First-principles data

When holes in β-CdUO4 is calculated with HSE06+SOC, the Seebeck coefficient at 600 K (doping 1e+18 per cm³) is 831 μV/K, the Seebeck coefficient at 600 K (doping 1e+19 per cm³) is 632 μV/K, the Seebeck coefficient at 600 K (doping 1e+20 per cm³) is 434 μV/K and the Seebeck coefficient at 600 K (doping 1e+21 per cm³) is 236 μV/K. We ran r2SCAN+U on orthorhombic CaFe2O4 (Pnma) and found that its energy above hull is 0.0 meV/atom and its density is 4.80 g/cm³. In experiments on it, the density is 4.68 g/cm³. When triclinic GaSeS (P1) is calculated with r2SCAN and r2SCAN+rVV10, the static dielectric constant is 10.4. When orthorhombic ZnSeO3 (Pbca) is calculated with r²SCAN, the electronic permittivity is 3.50, the ionic permittivity is 5.50, the refractive index is 1.87, the birefringence is 0.174, the reflectance below the gap is 0.092 and the electronic polarisability is 7.32 Å³ per formula unit.